Crystal & Symmetry & System & Method & Remark & Formation enthalpy [eV per atom] & experiment \\
\hline
Fe3Ir4Cu & P4/mmm & - & r2SCAN & not the ground state; doubtful: it includes the strain energy of another functional's geometry & 0.05 & - \\
ordered Cd0.75Mg0.25Se & R3m & - & PET-MAD-S 1.6 (machine-learned potential) & - & -0.94 & - \\
Hf2CrCd & P4/mmm & - & r2SCAN+rVV10 & - & 0.07 & - \\
Zr2Ti2Ag & Cmmm & 1 + 1 superlattice & r2SCAN+D3(BJ) & - & 0.02 & - \\
ordered Sn0.5Ge0.5O2 & Cmmm & - & RPA@r2SCAN & - & -1.85 & - \\
Po3As2 & R-3m & - & rev-vdW-DF2 & - & 0.06 & - \\
ordered RhAl0.5Ga0.5 & Fm-3m & m/n superlattice, m = 1, n = 1 & PET-MAD-S 1.6 (machine-learned potential) & - & -0.95 & - \\
SrIrO3 & Cmcm & - & LDA & doubtful: it includes the strain energy of another functional's geometry & -2.04 & - \\
La2AuZnSi2 & P-6m2 & - & r2SCAN & - & -0.83 & - \\
BaCaZn2Bi2H2 & Pm & m/n superlattice, m = 1, n = 1 & HSE06 & - & -0.57 & - \\
Zn4S2TeSe & P2221 & m/n superlattice, m = 2, n = 2 & PBEsol & - & -0.65 & - \\
tetragonal barium peroxide & - & - & rSCAN & doubtful: it includes the strain energy of another functional's geometry & -2.04 & formation enthalpy = -634.3 kJ/mol (single crystal, 298 K) \\
Na2SiO3 (sodium metasilicate) & Cmc21 & - & r2SCAN & - & -2.60 & formation enthalpy = -363 kcal/mol (298 K) \\
ReB & I41/amd & - & r2SCAN & - & -0.09 & - \\
WBO4 & I-4 & - & r2SCAN & - & -2.04 & - \\
Ti3Mn3O & P-31m & m/n superlattice, m = 2, n = 2 & r2SCAN & doubtful: it includes the strain energy of another functional's geometry & -0.58 & - \\
Mo3Ir & Pm-3n & - & PET-MAD-S 1.6 (machine-learned potential) & - & -0.09 & - \\
MoRh2Al3 & P4/mmm & - & PBEsol & - & -0.71 & - \\
LiIr2Sn2 & Pmmn & - & MACE-MPA-0 (machine-learned potential) & - & -0.26 & - \\
LuSe2 & P4/nmm & - & MS0 & doubtful: it includes the strain energy of another functional's geometry & -1.48 & - \\
TiGeO4 & I41/amd & - & PBEsol & - & -2.32 & - \\
BaSe2Te & P-421m & - & r2SCAN & - & -1.25 & - \\
WMoRuRh & P4mm & m/n superlattice, m = 1, n = 1 & r2SCAN & - & -0.05 & - \\
Mo2RuPtSi2 & P21/c & m/n superlattice, m = 2, n = 2 & r2SCAN & - & -0.47 & - \\